Computed values

When hcp Ru is calculated with rSCAN, the DOS within ~0.2 eV of EF is 0.756 states/eV per atom and the average Fermi velocity is 7.106 10⁵ m/s.
We ran HSE03 on tetragonal GaNi₂Pd [P4/mmm] (remark: doubtful: it relaxed to a cell whose proportions differ from the given one's by over 8%) and found that its DOS within ~0.2 eV of EF is 0.269 states/eV per atom, its spin polarization near EF is 0.24 % and its maximum spin magnetic moment on a single atom is 0.768 μB.
We ran WC on VCoGe [P63/mmc] (-1.6% biaxial strain in the (0001) plane) (remark: doubtful: the average over energy may be far from the value at the Fermi level itself, and can even change the other way) and found that its DOS within ~0.2 eV of EF is 1.058 states/eV per atom.
When Mg2TaCu [I4/mmm] is calculated with r2SCAN-L, the DOS within ~0.2 eV of EF is 0.558 states/eV per atom.
When tetragonal Pd₂Co₅Mn [I4/mmm] is calculated with MS-B86bl, the DOS within ~0.2 eV of EF is 0.487 states/eV per atom, the spin polarization near EF is -40.49 % and the maximum spin magnetic moment on a single atom is 3.638 μB.
When tetragonal Cr₂Zr₂Sc₄ON [I4/mmm] is calculated with r²SCAN, the DOS within ~0.2 eV of EF is 0.718 states/eV per atom, the spin polarization near EF is -3.16 % and the maximum spin magnetic moment on a single atom is 3.989 μB.
We ran r²SCAN on hexagonal Ga₂FeSi [P6₃/mmc] (-3.6% (0001) biaxial strain, out-of-plane dimension fixed) and found that its DOS within ~0.2 eV of EF is 0.347 states/eV per atom, its total energy per atom referenced to zero strain is 50.84 meV atom⁻¹ and its direction-averaged in-plane stress σip (positive for tension) is -18.62 GPa.
When rhombohedral Ga₅NAs₄ [R3m] is calculated with BEEF-vdW, the DOS within ~0.2 eV of EF is 0.079 states/eV per atom.
When orthorhombic CuRh [Amm2] is calculated with GGA-PBEsol, the DOS within ~0.2 eV of EF is 1.356 states/eV per atom, the polycrystalline shear modulus in the Voigt-Reuss-Hill approximation is 72.27 GPa, the Hill-averaged Young's modulus is 195.6 GPa, the directionally averaged bare plasma frequency is 3.401 eV, the direction-averaged ρλ is 10.10 10⁻¹⁶ Ω m² and the polycrystalline Poisson's ratio ν (Hill average) is 0.353.
When tetragonal AgNi₅ [P4/mmm] (at the lattice parameters of Ni₅Cu) is calculated with HSE, the DOS within ~0.2 eV of EF is 0.406 states/eV per atom, the spin polarization near EF is -48.72 % and the maximum spin magnetic moment on a single atom is 1.015 μB.
When cubic NiCo₃ [Pm3̄m] (external pressure of 1.5 GPa) is calculated with revTPSS, the DOS within ~0.2 eV of EF is 1.003 states/eV per atom, the average Fermi velocity is 3.116 10⁵ m/s, the spin polarization near EF is -70.99 % and the maximum spin magnetic moment on a single atom is 1.682 μB.
When trigonal Nb₂TaSiC₄ [P3m1] is calculated with r2SCAN+rVV10, the DOS within ~0.2 eV of EF is 0.469 states/eV per atom.